Compound & Symmetry & Theory & Result \\
\hline
K2BaThS4 & P2/m & r2SCAN+rVV10 shifted to the HSE06 gap & refractive index at 589 nm (at 34° from c) 2.10; refractive index at 589 nm (along b) 2.22; refractive index at 589 nm (at 15° from a) 2.25 \\
K1 O4 Tl2 V1 & Pmn2_1, orthorhombic & r2SCAN+rVV10 shifted to the HSE06 gap & refractive index at 589 nm (along a) 2.20; refractive index at 589 nm (along b) 2.19; refractive index at 589 nm (along c) 2.25 \\
NaY(SO4)2 (sodium yttrium double sulfate) & P2_1/m, monoclinic & r2SCAN shifted to the HSE06 gap & refractive index at 589 nm (along b) 1.61; refractive index at 589 nm (at 33° from a) 1.62; refractive index at 589 nm (at 40° from c) 1.67 \\
Ca2 La1 O6 Sb1 & P2_1/c, monoclinic & r2SCAN shifted to the HSE06 gap & refractive index at 589 nm (nearly perpendicular to the ab plane) 1.89; refractive index at 589 nm (at 4° from a) 1.92; refractive index at 589 nm (along b) 1.93 \\
C16H26Co2O4P2 & P-1, triclinic & r2SCAN+rVV10 shifted to the HSE06 gap & refractive index at 589 nm (at 36° from a) 1.74; refractive index at 589 nm (at 39° from b) 1.82; refractive index at 589 nm (at 48° from c) 1.89 \\
Ag1 Hg1 I1 & Pm, monoclinic & r2SCAN+rVV10 shifted to the HSE06 gap & refractive index at 589 nm (along b) 3.19; refractive index at 589 nm (at 13° from a) 3.45; refractive index at 589 nm (at 32° from c) 3.92 \\
Sn2SeS3 & Pmn21 & r2SCAN+rVV10 shifted to the HSE06 gap & refractive index at 589 nm (along a) 3.08; refractive index at 589 nm (along b) 3.04; refractive index at 589 nm (along c) 2.95 \\
Gd1 Ge2 Mn1 O7 & Cmme, orthorhombic & r2SCAN+U shifted to the HSE06 gap & refractive index at 589 nm (along a) 1.91; refractive index at 589 nm (along b) 2.04; refractive index at 589 nm (along c) 2.01 \\